First-principles data

[r2SCAN] zinc-blende GaAs (F-43m), interstitial N, charge -1 (remark: such values missed their lab check; one k-point can split like atoms by about 0.3 eV): As 3d binding energy shift relative to defect-free bulk in the initial-state approximation (single atom 1.8 Å from the defect centre) = -0.83 eV, As 3d core-electron binding energy shift ΔCEBE referenced to defect-free bulk (initial-state model, mean of 3 atoms at a distance of 3.4 Å from the defect centre) = -0.32 eV, As 3d binding energy shift relative to defect-free bulk in the initial-state approximation (single atom 3.5 Å from the defect centre) = -0.31 eV, As 3d binding energy shift relative to defect-free bulk in the initial-state approximation (single atom 3.9 Å from the defect centre) = -0.12 eV, As 3d binding energy shift relative to defect-free bulk in the initial-state approximation (single atom 4.0 Å from the defect centre) = -0.32 eV, As 3d core-electron binding energy shift ΔCEBE referenced to defect-free bulk (initial-state model, mean of 2 atoms at a distance of 4.1 Å from the defect centre) = -0.15 eV